K2CuAs (Cmcm), electrons | HSE06 + SOC | Seebeck coefficient (1e+18 cm⁻³ doping, 300 K) -407 μV K⁻¹ | Seebeck coefficient (1e+19 cm⁻³ doping, 300 K) -218 μV K⁻¹ | Seebeck coefficient (1e+20 cm⁻³ doping, 300 K) -85 μV K⁻¹ | Seebeck coefficient (1e+21 cm⁻³ doping, 300 K) -26 μV K⁻¹
Y2BiIrO8 (Cmmm), at 300 K | r²SCAN | third-order anharmonic force in classically sampled thermal configurations as a percent of the harmonic force 15 | 4ph percentage of the scattering rate of heat-carrying modes 6 | percent of lattice heat conduction due to interband phonon tunneling 2